Simulation summary

At the MACE-MPA-0 (machine-learned potential) level, a neutral Sc-on-Zn antisite (ScZn) in ScPtZn [P31m] (27-atom cell, from the pure elements) shows a defect formation enthalpy ΔH_f of -0.34 eV.
According to HSE06, Pd substituting for In in rock-salt InN [Fm-3m] (1 in 16) has a calculated largest spacing between adjacent energy levels near the Fermi level of 0.957 eV and a calculated electronic gap between occupied and empty levels of 0.000 eV. When undoped InN (wurtzite, P63mc) is measured, the band gap is 0.7 eV (298 K, approximate).
At the MVS level, Ti₃NiAl₆ [Amm2] shows a density of states within about 0.4 eV of the Fermi energy of 0.638 states/eV per atom.
According to HSE06, the (100) facet of dirhodium trioxide [Pbcn] (14.5 Å film) has an electron affinity (EA) of 3.36 eV.
According to PBEsol, the (100) surface of V3Mo3Al [P-1] (10.2 Å film) has a density of states within about 0.2 eV of the Fermi energy of 0.868 states/eV per atom.
According to r2SCAN+SOC, a neutral Mg vacancy (VMg) in MgZr₄InC₂ [P-6m2] (32-atom cell) has a density of states within about 0.4 eV of the Fermi energy of 0.482 states/eV per atom.
At the r²SCAN level, Ta4GaB [P4/mcc] shows a density of states within about 0.4 eV of the Fermi energy of 0.452 states/eV per atom.
According to r²SCAN, the (101) surface of VMo4GeSi2 [I4/mcm] (6.5 Å film) has a vacuum work function of 4.29 eV.
According to r²SCAN, the (010) facet of SrPdNiGa₅ [Imm2] (7.1 Å film) has a mean NN distance of 2.499 angstrom, a slab thickness between the outermost nuclei of 6.028 angstrom and a minimum nearest-neighbour distance of 2.276 angstrom.
At the HSE06 level, the (100) facet of AgNbSe₃ [Cmcm] (3.5 Å film) shows an electron affinity (EA) of 4.89 eV.
According to PBEsol, HfTiGe [P-62m] has a volume per atom of 17.3 Å3/atom.
According to PBEsol, F substituting for B in NpB2C [R-3m] (1 in 12) has a density of states within about 0.4 eV of the Fermi energy of 1.271 states/eV per atom, a spin polarisation of the electronic states near the Fermi level of 72.49 %, a total spin magnetic moment of the cell of 19.67 Bohr magnetons and a maximum spin magnetic moment on a single atom of 2.891 Bohr magnetons.